amorphous form of InGaZnO4, O atom (bonded to 1 In, 1 Ga and 1 Zn; to 1 In, 1 Ga and 2 Zn without the defect; 2.65 Å from the defect) at interstitial H (charge -1; as a hydroxyl; nearest metals Zn at 2.6 Å, Ga at 2.7 Å, In at 2.7 Å, Zn at 2.8 Å and Ga at 2.8 Å) by r2SCAN (remark: not checked against measurements; a learned potential made the glass; metals trap two of the electrons, and in HSE06 such forms are almost never as stable as charge +1; without the cell's charged background, about 0.2 eV higher per unit of positive charge; with the core hole its sign may differ) => O 1s binding energy shift without final-state effects, relative to the O average in the defect-free film -0.41 eV, O 1s binding energy shift in the initial-state approximation, relative to the same atom without the defect -0.35 eV